First-principles data

Task: estimate the LDA result for Sn3Si5C4Ge4 (P3m1, No. 156).
Answer: electronic DOS in a window of about ±0.4 eV centered on the Fermi energy 0.153 states/eV per atom

Q: What does PBEsol give for the Nb-Co-Al compound Nb3Co8Al (C2/m, No. 12)?
A: The electronic DOS in a window of about ±0.4 eV centered on the Fermi energy is 0.714 states/eV per atom.

Q: What does LDA give for the neutral Si vacancy (site 3 of 4) in Si4CGe3 (R3m, No. 160) (32-atom host supercell)?
A: The electronic DOS in a window of about ±0.4 eV centered on the Fermi energy is 0.196 states/eV per atom.

Task: estimate the PBE result for the neutral Ge vacancy (next to 2 Ge and 6 Pt) in Pt8Ge3Si5 (Pm, No. 6) (32-atom host supercell).
Answer: electronic DOS in a window of about ±0.4 eV centered on the Fermi energy 0.268 states/eV per atom

Q: What does PW91 give for ZrV2CN2 (P3m1, No. 156)?
A: The electronic DOS in a window of about ±0.4 eV centered on the Fermi energy is 0.655 states/eV per atom.

Task: estimate the PBEsol result for the Pt-Pd compound PtPd2 (P-3m1, No. 164) (remark: doubtful).
Answer: electronic DOS in a window of about ±0.4 eV centered on the Fermi energy 1.553 states/eV per atom

Q: What does r²SCAN give for RuO2 (Pa-3)?
A: The electronic DOS in a window of about ±0.4 eV centered on the Fermi energy is 0.465 states/eV per atom.

Task: estimate the PBEsol result for an atomically thin sheet of Hf2ReS3Se3 (remark: doubtful).
Answer: electronic DOS in a window of about ±0.4 eV centered on the Fermi energy 0.555 states/eV per atom

Q: What does PBE give for a substitutional Au impurity in platinum (Pt) (sublattice concentration 1/27)?
A: The electronic DOS in a window of about ±0.4 eV centered on the Fermi energy is 1.460 states/eV per atom.

Q: What does LDA give for Mo3NbS4Se4 (P3m1, No. 156)?
A: The electronic DOS in a window of about ±0.4 eV centered on the Fermi energy is 0.210 states/eV per atom.

Task: estimate the GFN1-xTB (tight binding) result for Ge5Si2C (P3m1, No. 156).
Answer: electronic DOS in a window of about ±0.4 eV centered on the Fermi energy 0.128 states/eV per atom

Task: estimate the r²SCAN result for substitutional N on the O site (site 3 of 6) in copper zinc oxide (CuZnO2) (P3m1, No. 156) (sublattice concentration 1/18).
Answer: electronic DOS in a window of about ±0.4 eV centered on the Fermi energy 0.728 states/eV per atom

Task: estimate the LDA result for substitutional As on the S site (site 2 of 3) in Sn4S3Se4Te (P3m1, No. 156) (11.1% As substitution).
Answer: electronic DOS in a window of about ±0.4 eV centered on the Fermi energy 0.299 states/eV per atom

Task: estimate the SCAN result for Si5Ge2Sn3 (R3m).
Answer: electronic DOS in a window of about ±0.4 eV centered on the Fermi energy 0.055 states/eV per atom

Q: What does PBEsol give for a substitutional Fe impurity in hexagonal close-packed rhenium (sublattice concentration 1/36)?
A: The electronic DOS in a window of about ±0.4 eV centered on the Fermi energy is 0.831 states/eV per atom.

Task: estimate the PBE+D3 result for Ga4Se3Te3 (Cm, No. 8).
Answer: electronic DOS in a window of about ±0.4 eV centered on the Fermi energy 0.252 states/eV per atom

Q: What does PBEsol give for the neutral Ti vacancy in CsCl-type TiRu (32-atom host supercell)?
A: The electronic DOS in a window of about ±0.4 eV centered on the Fermi energy is 0.383 states/eV per atom.

Task: estimate the LAK result for the Sr-Hf-Bi compound SrHfBi6 (P4/mmm, No. 123).
Answer: electronic DOS in a window of about ±0.4 eV centered on the Fermi energy 0.536 states/eV per atom

Q: What does revTPSS give for the Ca-Mg-Ni compound CaMgNi4 (F-43m, No. 216)?
A: The electronic DOS in a window of about ±0.4 eV centered on the Fermi energy is 0.899 states/eV per atom.

Task: estimate the vdW-DF-C09 result for substitutional S on the N site (next to 3 Nb and 3 Ta) in tantalum niobium nitride (TaNb2N3) (Cm, No. 8) (sublattice concentration 1/18).
Answer: electronic DOS in a window of about ±0.4 eV centered on the Fermi energy 0.092 states/eV per atom

Q: What does r²SCAN give for substitutional Pd on the Ag site in Ag-Al compound AgAl3 (Cmmm, No. 65) (sublattice concentration 1/8)?
A: The electronic DOS in a window of about ±0.4 eV centered on the Fermi energy is 0.350 states/eV per atom.

Task: estimate the revTPSS result for the In-Al compound InAl5 (C2/m, No. 12).
Answer: electronic DOS in a window of about ±0.4 eV centered on the Fermi energy 0.429 states/eV per atom

Q: What does PBEsol give for substitutional Sr on the Ba site in trigonal barium silicide (P-3m1, No. 164) (sublattice concentration 1/9)?
A: The electronic DOS in a window of about ±0.4 eV centered on the Fermi energy is 0.337 states/eV per atom.

Q: What does LDA give for the Co-Ni-Al compound Co3NiAl4 (Im-3m, No. 229)?
A: The electronic DOS in a window of about ±0.4 eV centered on the Fermi energy is 0.542 states/eV per atom and the largest atomic spin magnetic moment is 0.001 Bohr magnetons.

Q: What does rev-vdW-DF2 give for the (100) face of iridium platinum silicide (IrPtSi2) (Pmn21, No. 31) (slab thickness = 3.5 Å)?
A: The electronic DOS in a window of about ±0.4 eV centered on the Fermi energy is 0.625 states/eV per atom.

Task: estimate the PBE result for titanium cobalt germanide (TiCoGe) (P-62m, No. 189).
Answer: electronic DOS in a window of about ±0.4 eV centered on the Fermi energy 0.799 states/eV per atom, near-EF spin polarization 4.77 % and largest atomic spin magnetic moment 0.241 Bohr magnetons

Task: estimate the PBE result for Bi substituting for Te in ReTe2 (Pa-3) (6.25% Bi).
Answer: electronic DOS in a window of about ±0.4 eV centered on the Fermi energy 1.066 states/eV per atom

Task: estimate the WC result for hcp elemental magnesium (P63/mmc, No. 194) (remark: doubtful).
Answer: electronic DOS in a window of about ±0.4 eV centered on the Fermi energy 0.361 states/eV per atom

Q: What does PBE give for ZrTaC2 (R-3m)?
A: The electronic DOS in a window of about ±0.4 eV centered on the Fermi energy is 0.277 states/eV per atom.

Q: What does PBEsol give for TiNbC2 (R-3m)?
A: The electronic DOS in a window of about ±0.4 eV centered on the Fermi energy is 0.314 states/eV per atom.

Q: What does PBE give for the neutral Ti vacancy (site 2 of 2) in tungsten titanium nitride (WTi3N4) (P-3m1, No. 164) (32-atom host supercell)?
A: The electronic DOS in a window of about ±0.4 eV centered on the Fermi energy is 0.413 states/eV per atom.

Q: What does optB86b-vdW give for L10 PdPt (remark: doubtful)?
A: The electronic DOS in a window of about ±0.4 eV centered on the Fermi energy is 1.552 states/eV per atom.